Calculated properties

InSbF6 [R-3] was studied in PBEsol, where its frequency of the lowest Γ-point optical mode (negative values denote imaginary frequencies) equals 17.14 1/cm.